Computed values

PtTeCl2 (P2_1/m, #11), Sb atom occupying a Pt lattice site, on 1 of 8 sublattice sites by B3LYP => calculated gap between the highest occupied and lowest unoccupied levels 1.053 eV, M_tot per cell 1 μB, largest local spin magnetic moment μ_spin 0.168 μB
Y4LaP5 (Immm, #71) by EV93 => calculated band gap 0.00 eV
BiSeBr, As substituting for Se in a sheet, 1 in 12 by DFT (r2SCAN) => calculated widest DOS gap near the Fermi level EF 1.402 eV, calculated gap between the highest occupied and lowest unoccupied levels 0.377 eV
PtSn2S6, neutral Sn vacancy in a sheet, supercell size: 27 atoms by HSE12 => E_vac − E_CBM 4.29 eV
ordered Cd0.5Zn0.5Te (P3m1, #156), vanadium atom occupying a Zn lattice site, on 1 of 9 sublattice sites by DFT (r2SCAN) => lattice parameter a 4.478 angstrom, unit-cell edge length c 7.372 angstrom, average nearest-neighbor distance at the 4-coordinate dopant site 2.747 angstrom, relative variation of the volume per atom 0.493 %
Al11NaN12 (R3, #146), widely separated impurity pair by optB88-vdW (remark: doubtful: a missing or small moment may come from starting with too little spin, or none) => largest local spin magnetic moment μ_spin 0.000 μB
TlRbO (C2/m, #12), neutral O vacancy, supercell size: 36 atoms by optPBE-vdW => calculated widest DOS gap near the Fermi level EF 0.848 eV, calculated gap between the highest occupied and lowest unoccupied levels 0.534 eV
Ti3Hf3Ge2Si (P-62m, #189) by DFT-PBEsol => volume per atom 17.1 Å3/atom
Ti2InN (P63/mmc), Hf substituting for In, 12.5% Hf by AM05 => density of states N(E) averaged over approximately EF ± 0.4 eV 0.607 states/eV per atom
AgBa5(110) surface (P4/mmm, #123), t_film = 8.8 Å by DFT-PBEsol => density of states N(E) averaged over approximately EF ± 0.2 eV 1.539 states/eV per atom
Sr2Si (Pnma), (110) surface, 8.6 Å film by hybrid DFT (HSE06) (remark: doubtful) => ionization potential 2.49 eV
Hf5Nb3In4 (Cm) by OFR2 (remark: doubtful: it includes the strain energy of another functional's geometry) => E_f -0.12 eV per atom
RbTeF6, (11-20) film, roughly 8 angstroms thick, using the ordered phase's crystallographic axes, outermost fluorine atoms replaced by bromine by hybrid DFT (HSE06) => density of states N(E) averaged over approximately EF ± 0.2 eV 0.098 states/eV per atom
Au2Sr3Ba2O8 (Fmm2, #42) by r²SCAN+D3(BJ) (remark: doubtful: it includes the strain energy of another functional's geometry) => enthalpy of mixing ΔH_mix from the I4/mmm end members Ba5Au2O8 and Sr5Au2O8 -0.344 meV atom⁻¹
Sr6Sb3O2(101) surface (I4/mmm, #139), t_film = 4.9 Å by hybrid DFT (HSE06) => calculated band gap 0.00 eV
Cu2AgCo3 (Cm, #8), Ru atom occupying a Co lattice site (next to 4 Ag, 5 Co and 3 Cu), on 1 of 18 sublattice sites by DFT-PBEsol => substitution energy 0.62 eV
Cu3CoTi4(100) surface (I4mm, #107), t_film = 6.4 Å by DFT (LDA) => density of states N(E) averaged over approximately EF ± 0.2 eV 0.926 states/eV per atom
AuSb(110) surface (Fm-3m, #225), t_film = 8.0 Å by DFT-PBEsol => WF 4.73 eV
Y2RuNi (Fm-3m), (110) surface, 9.5 Å film by DFT (r2SCAN) (remark: doubtful) => density of states N(E) averaged over approximately EF ± 0.2 eV 0.768 states/eV per atom
C54 TiSi2 by OFR2 (remark: doubtful: it includes the strain energy of another functional's geometry) => E_f -0.52 eV per atom; vs measured: formation enthalpy -42.9 kcal/mol (orthorhombic)
ZnCu2SiS2Te2 (Fmm2, #42) by DFT (r2SCAN) => volume per atom 22.0 Å3/atom
Ti2ZrN3 (P-3m1, #164), neutral Zr vacancy, supercell size: 48 atoms by DFT (r2SCAN) => density of states N(E) averaged over approximately EF ± 0.4 eV 0.361 states/eV per atom
Ba3Pd7In2, (100) film, about 14 Å thick (on the ordered crystal's own axes), with Ga for the outermost In by v2-sregTM (remark: doubtful: a label or description may not fit the structure that was computed) => density of states N(E) averaged over approximately EF ± 0.2 eV 0.465 states/eV per atom
Au2PdHf (Pmmn, #59) by PET-OMat-S (machine-learned potential) => bulk modulus B0 150 GPa